{"compound": "Au1 Ba2 N1(11-20) slab", "space_group": "R-3m", "system": "6.0-Å-thick slab", "method": "DFT-PBEsol", "VBM depth below vacuum [eV]": 2.81}
{"compound": "Ga3 Ir2 Pd1", "space_group": "P4/mmm", "method": "DFT-PBEsol", "near-Fermi-level density of states (DOS, window half-width ≈ 0.2 eV) [states/eV per atom]": 0.245}
{"compound": "GaAl6P6Sb", "space_group": "Cm", "system": "In substituting for Al (site 4 of 6), 1 in 18", "method": "PBEsol+D3", "computed HOMO-LUMO energy gap ΔE_HL [eV]": 0.000}
{"compound": "Al1 Au4 Pd1(010) slab", "space_group": "Amm2", "system": "4.0-Å-thick slab", "method": "N12", "remark": "doubtful", "near-Fermi-level density of states (DOS, window half-width ≈ 0.2 eV) [states/eV per atom]": 0.460}
{"compound": "Ga3AlN3P", "space_group": "P3m1", "system": "neutral N vacancy (site 2 of 6), 48-atom cell, from the pure elements", "method": "r2SCAN+D4", "defect formation energy [eV]": 6.14}
{"compound": "In1 Se4 Y5", "space_group": "I4/m", "system": "neutral vacancy on the yttrium sublattice (next to 1 In and 5 Se), 30 atoms/cell", "method": "DFT (LDA)", "near-Fermi-level density of states (DOS, window half-width ≈ 0.4 eV) [states/eV per atom]": 0.338}
{"compound": "VWAsP", "space_group": "Pmn21", "method": "DFT-PBEsol", "min. optical phonon freq. at Γ (imag. as negative) [cm⁻¹]": 119.2}
{"compound": "CuGaSi2O6", "space_group": "R3", "system": "neutral Cu-on-Ga antisite, 40-atom cell", "method": "DFT-PBEsol", "net spin magnetization integrated over the cell [Bohr magnetons]": 2, "maximum local spin moment [Bohr magnetons]": 0.382}
{"compound": "Ag2SnSTe2", "space_group": "Cmc21", "method": "MS-B86bl", "atomic volume [A^3/atom]": 30.3}
{"compound": "C3 P2 Ti5", "space_group": "R-3m", "system": "neutral phosphorus-on-carbon antisite defect (site 2 of 2), 40 atoms/cell", "method": "DFT-PBEsol", "near-Fermi-level density of states (DOS, window half-width ≈ 0.4 eV) [states/eV per atom]": 0.431}
{"compound": "H6 Mn1 Na1 Rb2(11-20) slab", "space_group": "P-3m1", "system": "11.9-Å-thick slab", "method": "TASK", "remark": "doubtful", "work function Φ [eV]": 1.12}
{"compound": "Ge1 In2 Pd5", "space_group": "Pbam", "system": "substitutional silicon on the indium site, sublattice concentration 1/8", "method": "DFT-r2SCAN", "substitution energy E_sub [eV]": 0.13}